When carbon substituting for oxygen (C(O)) (next to 2 Ga and 1 Ir) in IrGaO4 in I41md (12.5% C doping) is calculated with OFR2, the density of states within about 0.4 eV of the Fermi level is 0.376 states/eV per atom. When Zn substituting for Ge in GeCu2O4 in C2/c (1 in 4) is calculated with LDA (remark: doubtful: it includes the strain energy of another functional's geometry), the substitution energy is 1.4 eV. When Zn substituting for Bi in Bi2Al4O9 in Pbam (1 in 4) is calculated with r2SCAN, the substitution energy is 2.0 eV. When the (100) Cd2ZnS3 surface in Pmn21 (8.0 Å thick film) is calculated with HSE03, the calculated smallest direct gap is 2.708 eV. When a (100) film of CaSn4Se6 (about 9 Å thick (on the ordered crystal's own axes)) is calculated with HSE06, the calculated band gap is 0.0 eV. When the (11-20) PdNi5 surface in P-6m2 (7.6 Å thick film) is calculated with r2SCAN, the net moment is 0.7 μB per atom. We ran SCAN+rVV10 on a sheet of Ca2HgI4 in R-3m (1 layer) and found that its ionization potential is 6.6 eV. We ran r2SCAN on magnesium substituting for niobium (Mg(Nb)) (site 2 of 2) in NbIr in Pmma (site fraction 1/12) and found that its lattice constant a is 13.73 Å, its lattice constant b is 2.885 Å, its lattice constant c is 4.806 Å, its mean distance from the doped site to its 12 nearest neighbours is 2.828 Å and its change in volume per atom is -0.176 %. When the (11-20) YAgAl4Ge2 surface in R-3m (4.2 Å thick film) is calculated with HISS (remark: doubtful: it includes the strain energy of another functional's geometry), the surface energy is 1.0 J/m². When lead substituting for barium (Pb(Ba)) (12-fold site) in BaHf2O5 in C2/m (site fraction 1/6) is calculated with PET-MAD-S 1.6 (machine-learned potential), the substitution energy is 4.6 eV. We ran SevenNet-0 (machine-learned potential) on a neutral oxygen vacancy (V(O)) (site 1 of 4) in La5Ir2O12 in C2/m (vs. pure elements, 38 atoms/cell) and found that its defect formation energy is 2.6 eV. When a (11-20) film of Sr2BiI (about 10 Å thick (on the ordered crystal's own axes), with As for the outermost Bi) is calculated with BLYP, the ionization potential is 2.6 eV. When copper substituting for gold (Cu(Au)) (next to 7 Al) in CoAu3Al6 in P3m1 (site fraction 1/12) is calculated with HSE06, the substitution energy is 0.4 eV. We ran MS-PBEl on the (010) Hg3S2Te surface in Cc (13.0 Å thick film) and found that its calculated band gap is 0.5 eV. When chlorine substituting for oxygen (Cl(O)) (site 1 of 2) in LaCoO3 in Pnma (8.33% Cl doping) is calculated with HSE06, the net spin moment of the cell is 7 μB and the largest spin moment on one atom is 2.877 μB. We ran v2-sregTM on PtAgBi2 in P-3m1 and found that its calculated band gap is 0.0 eV. When a neutral aluminum vacancy (V(Al)) in Ti2ZnAl in P4/mmm (vs. pure elements, 32 atoms/cell) is calculated with r2SCAN, the defect formation energy is 3.1 eV. When a neutral niobium vacancy (Vac(Nb)) (next to 13 Nb and 1 V) in Nb7V in I4/mmm (V-rich environment, 32 atoms per supercell) is calculated with PBEsol, the defect formation energy is 2.8 eV. We ran r2SCAN on the (001) Cr2Pd6Ni surface in Fmmm (11.6 Å thick film) (remark: not the ground state; doubtful) and found that its work function is 4.7 eV. When neutral gallium on the antimony site (Ga(Sb)) in Ga4N2AsSb in P-4m2 (32-atom supercell) is calculated with HSE06 (remark: doubtful), the density of states within about 0.4 eV of the Fermi level is 0.164 states/eV per atom. We ran LDA on a neutral sulfur vacancy (Vac(S)) (next to 1 Nb and 2 V) in a sheet of VMoNbS6 (27-atom supercell) (remark: doubtful) and found that its work function is 5.9 eV. We ran PBEsol on Si4CGe3 in Pmm2 and found that its volume is 18 Å³ per atom. When the (100) MgLaZnIn2 surface in I-4m2 (6.7 Å thick film) is calculated with r2SCAN, the surface energy is 1.0 J/m². When Ti6C2N in P42/mnm is calculated with PET-OMAD-S (machine-learned potential), the volume is 13 Å³ per atom. We ran PBEsol on platinum substituting for arsenic (Pt(As)) in NbAs in I41md (site fraction 1/18) and found that its calculated gap between filled and empty levels is 0.000 eV. When a neutral sulfur vacancy (V(S)) (site 1 of 7) in TaMo3S7Te in P3m1 (vs. pure elements, 36 atoms/cell) is calculated with rMS-RPBEl (remark: doubtful: it includes the strain energy of another functional's geometry), the defect formation energy is 2.5 eV. When TiSe in P-6m2 is calculated with r²SCAN-L, the density of states within about 0.2 eV of the Fermi level is 0.214 states/eV per atom and the mean Fermi velocity is 2.193 10⁵ m/s. We ran HSE12s+SOC on the (110) CaY2Au3 surface in P4/mmm (10.1 Å thick film) and found that its calculated band gap is 0.0 eV. We ran HSE06 on neutral hafnium on the aluminum site (Hf(Al)) in Hf2IrAl3 in R-3m (vs. pure elements, 24 atoms/cell) (remark: doubtful: it includes the strain energy of another functional's geometry) and found that its defect formation energy is 1.6 eV. When the (10-10) BaCa3Pd surface in P63/mmc (7.0 Å thick film) is calculated with HSE06, the work function is 2.6 eV. We ran HISS on the (11-20) surface of GaAl4N2As3 in R3m (5.5 Å film) (remark: doubtful: the cells may differ in a second way, such as a distortion that only some of them made, so their differences needn't come from the stated change) and found that its electron affinity is 4.3 eV. We ran r2SCAN on the (10-10) Hf2V3Fe surface in P63/mmc (4.4 Å thick film) and found that its surface energy is 2.5 J/m².